When InGa₃PSb₃ (Pmm2) is calculated with DFT (PBEsol), the near-Fermi-level density of states (DOS, window half-width ≈ 0.2 eV) is 0.036 states/eV per atom.
We ran rVV10 on Cu₂InSn (Pmc2₁) (remark: doubtful) and found that its near-Fermi-level density of states (DOS, window half-width ≈ 0.2 eV) is 0.351 states/eV per atom.
When KFeP (P4/nmm) (at 1.5 GPa) is calculated with DFT (PBEsol), the near-Fermi-level density of states (DOS, window half-width ≈ 0.2 eV) is 0.533 states/eV per atom.
When Ti5AgIn4 (P4/mmm) is calculated with SOGGA, the near-Fermi-level density of states (DOS, window half-width ≈ 0.2 eV) is 0.860 states/eV per atom.
When Hf₄MgGaN₂ (P6̄m2) is calculated with DFT (PBEsol), the near-Fermi-level density of states (DOS, window half-width ≈ 0.2 eV) is 0.412 states/eV per atom.
We ran TM on Nb₅MoCo₄ (P4/mmm) and found that its near-Fermi-level density of states (DOS, window half-width ≈ 0.2 eV) is 1.128 states/eV per atom.
When BaLa2Ir (R-3m) (+1% biaxial strain in the (0001) plane) is calculated with DFT (PBEsol), the near-Fermi-level density of states (DOS, window half-width ≈ 0.2 eV) is 0.911 states/eV per atom, the E_strain is 1.571 meV atom⁻¹ and the average in-plane stress (σxx + σyy)/2 (tensile > 0) is 0.605 GPa.
When RhPd8 (I4/mmm) (+1.5% biaxial strain in the (001) plane) is calculated with SCAN+rVV10, the near-Fermi-level density of states (DOS, window half-width ≈ 0.2 eV) is 2.071 states/eV per atom.